First-principles data

Task: estimate the DFT-LDA result for the (100) monoclinic ordered Zr₀.₅Ti₀.₅O₂ surface [P2₁] (film thickness 4.8 Å).
Answer: electron affinity 4.81 eV

Task: estimate the r²SCAN result for a vanadium-on-titanium substitution (site 1 of 3) in trigonal Ti₃Ta₃Al₂C₄ [P3m1] (16.7% V doping).
Answer: DOS near EF (about ±0.4 eV) 0.360 states/eV per atom